With DFT-HSE06, we obtain for a C atom (bonded to 4 Si at 1.79 to 1.86 Å; 2.7 Å from the defect's centre; 1.6 Å into the 4H-SiC from the interface at the Si face (0001) of 4H-SiC) at interstitial H (charge 0; spin moment 1 μB; 0.6 Å into the amorphous SiO2 from the interface at the Si face (0001) of 4H-SiC) in a stack of SiO2/4H-SiC structure with polar interfaces (remark: one small model of the interface) a net charge on C from ground-state IAO population analysis of -1.09 e.
Calculations on a C atom (bonded to 4 Si at 1.89 to 1.91 Å; 5.9 Å into the 4H-SiC from the interface at the C face (000-1) of 4H-SiC) in a stack of Al2O3 on 4H-SiC(0001) with DFT-HSE06 (remark: one small model of the interface) yield a net charge on C from ground-state IAO population analysis of -1.06 e.